DFT results

crystal  symmetry  system  functional  remark  result
AlTaO4 (aluminum tantalate)  C2/m, monoclinic  -  r2SCAN  -  highest Γ-point phonon frequency without LO–TO splitting 954 cm^-1; position of the strongest Raman peak between 700 and 1400 cm⁻¹ 945 cm^-1; absolute Raman efficiency of the dominant line in the 700–1400 cm⁻¹ window 165.3 10⁻⁹ per cm and steradian; differential Raman cross-section per unit volume summed over all non-LO lines between 700 and 1400 cm⁻¹ 218.9 10⁻⁹ per cm and steradian; Raman area ratio A_peak/A_total (strongest peak within 700–1400 cm⁻¹ over full spectrum) 30 %
LiZnSi  P-6m2, hexagonal  -  r2SCAN  -  ΔEf -0.12 eV per atom
La2Ir3Ge4  Cmcm, orthorhombic  -  a learned potential, Reuss's bound at 300 K, on a structure that the potential relaxed and DFT didn't  -  Reuss-averaged bulk modulus BR at 300 K (ML potential) 138.6 GPa
TlIF  C2/m, monoclinic  -  HSE06  -  calculated energy band gap 2.60 eV
Zr3SiO8  I-42m  -  r2SCAN  -  max. k_t² 11.6 %; maximum longitudinal piezoelectric constant e33 2.62 C/m2; largest transverse piezoelectric stress coefficient e31,f of a film clamped in plane 9.93 C/m2; max. harvester FoM e31,f²/ε 161.4 GPa; dh 0.0 pC/N; k²_max (thickness-shear mode) 85.3 %
CaNiO2  Fd-3m, cubic  -  r²SCAN+U  -  crystal density 4.87 g/cm3; energy relative to competing phases 65 meV per atom
Cd9Te8Cl2  C2, monoclinic  -  r²SCAN+rVV10  -  cell volume per atom 34.2 Å3/atom
MgIn2Se4 (magnesium indium selenide)  R-3m, rhombohedral  -  r²SCAN+rVV10  -  calculated Kane energy EP of the lowest direct interband transition 1.23 eV
monoclinic WO3  P21/c  -  r2SCAN  without LO-TO splitting  ω_max(Γ) 1075 cm^-1
Zn2Al  Cmmm  -  r2SCAN  -  ΔEf 0.04 eV per atom
CaLuNi2P2  P63/mmc, hexagonal  -  r2SCAN  -  crystal density 6.48 g/cm3; energy relative to competing phases -9 meV per atom; atomization energy per atom 4.92 eV per atom; DOS at EF 0.32 per eV per atom
AcNi4Ge  P-6m2, hexagonal  -  r2SCAN  -  crystal density 9.61 g/cm3; energy relative to competing phases 39 meV per atom; atomization energy per atom 4.65 eV per atom; DOS at EF 0.45 per eV per atom
ZrTiO4 (zirconium titanate)  I41/amd, tetragonal  -  r2SCAN  -  cell volume per atom 12.3 Å3/atom
Tl2FeGaSe4  I-42m, tetragonal  -  HSE06  -  calculated energy band gap 1.07 eV
TlLaF4  P4/mmm, tetragonal  -  r2SCAN  -  electronic contribution to the dielectric constant 2.78; min. optical phonon freq. 55 cm^-1; frequency of the highest phonon mode 382 cm^-1
MgSnS3  C2/m, monoclinic  temperature: 300  Boltzmann equation in PET-MAD (on a structure that the potential relaxed and DFT didn't)  -  average phonon thermal conductivity at 300 K from Boltzmann transport with an ML potential 1.50 W/mK; lattice thermal conductivity along the most conductive direction at 300 K from the Boltzmann transport equation with a machine-learned potential 2.30 W/mK; phonon thermal conductivity κph in the direction where it is lowest, from the Boltzmann equation with an ML potential at 300 K 0.70 W/mK; lattice thermal conductivity anisotropy ratio κ_max/κ_min at 300 K (BTE, machine-learned potential) 3.13; average isotopically pure lattice thermal conductivity at 300 K (BTE, machine-learning potential) 1.50 W/mK; phonon ⟨Γ/ω⟩ at 300 K (MLIP, BTE) 5.6 %